- RbK2Bi in Fm-3m: PET-OMAD-S (machine-learned potential) formation energy from the elements -0.37 eV/atom
- NbCd3 in Pm-3m: HSE06 formation energy from the elements 0.15 eV/atom
- AgScSe2 in R-3m: MACE-MPA-0 (machine-learned potential) formation energy from the elements -1.05 eV/atom
- Ni2Zn2Ge in P-3m1: PBEsol formation energy from the elements -0.26 eV/atom
- TaSn3S4Se4 in P3m1: r2SCAN+D3(BJ) formation energy from the elements -0.62 eV/atom
- RuNi3Al4 in Im-3m: rMS-RPBEl formation energy from the elements -0.71 eV/atom
- AsSe2S3F in P1: HSE06+D3(BJ) (remark: doubtful: it relaxed to a cell whose proportions differ from the given one's by over 8%) formation energy from the elements -0.39 eV/atom
- HfZr2S6 in C2/m: r2SCAN+D3(BJ) formation energy from the elements -1.89 eV/atom
- CsRbSrSe2O8 in R3m: LDA (remark: doubtful: it includes the strain energy of another functional's geometry) formation energy from the elements -1.84 eV/atom
- AsSBr in P-1: optB88-vdW formation energy from the elements -0.49 eV/atom
- Mn2CoIn in F-43m: PET-OMat-S (machine-learned potential) (remark: not the ground state) formation energy from the elements 0.15 eV/atom
- Mg2PbSiSb4 in I-4: PET-OMat-S (machine-learned potential) formation energy from the elements -0.02 eV/atom
- SnTi2Se6 in R-3: r2SCAN+D3(BJ)-ATM formation energy from the elements -0.95 eV/atom
- V2MoP3 in R32: vdW-DF-cx (remark: doubtful: it includes the strain energy of another functional's geometry) formation energy from the elements -0.82 eV/atom
- Ga4As3Sb in R3m: AM05 (remark: doubtful: it includes the strain energy of another functional's geometry) formation energy from the elements -0.26 eV/atom
- SrAl2TeSe3 in Aem2: r2SCAN formation energy from the elements -1.35 eV/atom